Simulation summary

When Ta substituting for W in Ba2ZnWO6 (Fm-3m) (1 in 4) is calculated with DFT (LDA) (remark: doubtful: it includes the strain energy of another functional's geometry), the substitutional energy is -0.06 eV.
When Ga substituting for Ge in Cu2ZnGeTe4 (I-4) (1 in 5) is calculated with PET-OMAD-S (machine-learned potential), the substitutional energy is -0.74 eV.
When Cd substituting for Cu in Zr2CuS4 (I41/amd) (1 in 4) is calculated with PET-OMAD-S (machine-learned potential), the substitutional energy is 0.53 eV.
When an In_Ga center (site 5 of 7) in Ga7P3As3Sb (R3m) (1 out of 21) is calculated with DFT (LDA) (remark: doubtful: it includes the strain energy of another functional's geometry), the substitutional energy is 0.28 eV.